PdGe (palladium germanide) (space group No. 216) | SCAN | calculated band gap 0.00 eV
half-Heusler ZrNiSn (space group F-43m) | PBEsol | softest optical mode frequency at q = 0 (negative if unstable) 198.9 cm⁻¹
Ru₂CoNiSi₈ (ruthenium cobalt nickel silicide) (space group No. 99), at 12 GPa | PET-OMat-S (machine-learned potential) | volume 13.2 Å3/atom
In₆PAs₄Sb (space group No. 156), +1.2% uniaxial strain along [0001] | GFN1-xTB (tight binding) | volume 28.9 Å3/atom
ordered CdSe₀.₅Te₀.₅ (space group No. 160) | revPBE+D3(BJ) | calculated band gap 0.32 eV
zinc-blende CdS (space group F-43m) | PBE | theoretical density 4.635 g/cm³ | average nearest-neighbor distance 2.562 Å | a-axis length 5.916 Å | average distance from the Cd site to its 4 nearest neighbors 2.562 Å; vs measured: density 4.82 g/cm³ (cubic), a = 5.83 Å (cF8)
Cu-Co compound Cu₅Co₃ (space group No. 187), at 12 GPa | PBE | volume 11.7 Å3/atom
TaP (tantalum phosphide) (space group No. 187), on the lattice of MoP | revPBE | D(E) averaged from about 0.2 eV below to about 0.2 eV above EF 0.152 states/eV per atom | mean magnitude of the group velocity on the Fermi surface 4.518 10⁵ m/s
Sr₃Zr₂SnO₉ (strontium zirconium tin oxide) (space group No. 123), at 3 GPa | SCAN | volume 13.7 Å3/atom
HfSiC₂ (space group No. 160), at 9 GPa | AM05 | volume 12.3 Å3/atom
LaScAl2O6 (space group I-42m) | SevenNet-0 (machine-learned potential) | E_form -3.23 eV per atom
PbTa₂SiGe₄ (space group No. 111) | r2SCAN | D(E) averaged from about 0.2 eV below to about 0.2 eV above EF 0.637 states/eV per atom
Zr-Ir compound Zr₂Ir (space group No. 140) | r2SCAN | a-axis length 6.504 Å | unit-cell edge length c 5.787 Å | theoretical density 10.17 g/cm³ | average nearest-neighbor distance 2.805 Å | minimum distance from Zr to its nearest neighbors 2.805 Å | longest Zr–neighbour distance in the first coordination sphere 3.673 Å; vs measured: a = 6.512, c = 5.673 Å
K₂BiNbO₆ (potassium bismuth niobium oxide) (space group No. 123) | LDA (remark: doubtful) | D(E) averaged from about 0.2 eV below to about 0.2 eV above EF 0.198 states/eV per atom
Mo-Pt-Al compound Mo₆PtAl (space group No. 200), +2% uniaxial strain along [001], other dimensions held | PBE (remark: doubtful) | D(E) averaged from about 0.2 eV below to about 0.2 eV above EF 0.627 states/eV per atom
tetragonal Nb₄N₃, -2.4% biaxial strain in the (001) plane | PBEsol | calculated band gap 0.00 eV; vs measured: unstrained NbN0.75 (alloy): band gap 0 eV (metallic, no gap)